Simulation summary

* Pb2Sn2SSe3 (P4mm), (110) surface, 14.9 Å film: PBEsol E_vac − E_VBM 4.10 eV
* LiSbS (P21/m), (100) surface plane, t_film = 8.8 Å: HSEsol E_vac − E_VBM 4.97 eV
* SnSi3 (Imm2), (010) surface plane, slab thickness 6.6 Å, H-passivated: r2SCAN E_vac − E_VBM 4.58 eV
* AgInS2 (Pna21), (100) surface plane, t_film = 14.0 Å: vdW-DF2 E_vac − E_VBM 6.03 eV
* LaScNiS3 (P21/m), (010) surface plane, t_film = 7.5 Å: r²SCAN+rVV10 E_vac − E_VBM 4.01 eV
* MgHgS2, (010) film, about 9 Å thick (on the ordered crystal's own axes), with Zn for the outermost Hg: PBEsol E_vac − E_VBM 6.07 eV
* Sr2GeO4 (Fddd), (010) surface plane, t_film = 7.8 Å: r²SCAN+D3(BJ)-ATM E_vac − E_VBM 5.57 eV
* Cs4TlCl5 (I4), (110) surface, 15.1 Å film: N12 E_vac − E_VBM 4.86 eV
* TlNbOBr4 (C2), 2D slab, number of layers: 2: HSE06 E_vac − E_VBM 7.14 eV
* WO2F2 (Cc), sheet, 1 layer: r²SCAN+rVV10 E_vac − E_VBM 9.22 eV
* LuCuO2 (R-3m), (11-20) surface plane, t_film = 5.1 Å: AM05 E_vac − E_VBM 3.51 eV
* Cu2CdSiS4 (I-42m), (100) surface plane, t_film = 8.1 Å: PBEsol E_vac − E_VBM 5.71 eV
* Sr2ZnPAs, (100) slab, about 14 Å thick, orientation given in the ordered crystal's axes, with nitrogen in place of the outermost phosphorus: EV93 E_vac − E_VBM 2.28 eV
* SrSbAsO6 (P312), (11-20) surface plane, t_film = 5.1 Å: SCAN+rVV10 E_vac − E_VBM 6.63 eV
* Cs2N3Br (P4/mbm), (100) surface plane, t_film = 6.3 Å: HSE06 E_vac − E_VBM 5.76 eV
* CsRbPtC2 (P3m1), (11-20) surface, 11.0 Å film: HSE06 E_vac − E_VBM 2.33 eV
* AgBi2Se3Cl (P21/m), (010) surface plane, t_film = 6.1 Å: HISS E_vac − E_VBM 6.08 eV
* Fr2SnI4 (I4/mmm), (100) surface, 12.3 Å film: HSE12s E_vac − E_VBM 4.99 eV
* Hf3S4Se2 (P31m), sheet, 1 layer: HSE06+D3 E_vac − E_VBM 6.58 eV
* SrSiAs2, (110) film, about 10 Å thick (on the ordered crystal's own axes), with Bi for the outermost As: HSE12 E_vac − E_VBM 4.77 eV
* Sr3BeN2O (P4/mmm), (110) surface, 5.3 Å film: HISS E_vac − E_VBM 3.41 eV
* YSeO3F (P21/m), (010) surface plane, t_film = 10.5 Å: HSE06 E_vac − E_VBM 7.50 eV
* RaGa2Br6 (R3), 2D slab, number of layers: 4: rev-vdW-DF2 (remark: doubtful) E_vac − E_VBM 6.87 eV
* cubic Rb2PdI6, (111) surface plane, t_film = 12.8 Å: SCAN+rVV10 E_vac − E_VBM 5.72 eV
* CdZn2Se2Te (P3m1), (11-20) surface plane, t_film = 4.2 Å: PBEsol E_vac − E_VBM 5.65 eV
* LiLa2SbO6 (P21/c), (010) surface plane, t_film = 11.5 Å: vdW-DF-cx E_vac − E_VBM 5.64 eV
* SnGe4S4Te (R3m), (11-20) surface plane, t_film = 7.8 Å: PBEsol E_vac − E_VBM 4.85 eV
* InGaSSe (Pmn21), (100) surface plane, t_film = 3.9 Å: LDA E_vac − E_VBM 5.75 eV
* Tl4InBr5 (I4/m), (110) surface plane, t_film = 7.3 Å: vdW-DF2 E_vac − E_VBM 5.28 eV
* Al5NAs4 (Cm), (010) surface plane, t_film = 5.8 Å: PBEsol E_vac − E_VBM 5.32 eV
* OsTe2, (010) slab, ~13 Å thick: MVS E_vac − E_VBM 5.16 eV
* BaAl2S4 (I422), (100) surface plane, t_film = 11.5 Å: HSEsol+SOC E_vac − E_VBM 6.85 eV